DFT results

With rev-vdW-DF2, we obtain for borazine adsorbed on bare Cu(111) (molecularly adsorbed at 1.14 per nm²) a shortest bond from adsorbate N to surface Cu of 2.29 angstrom.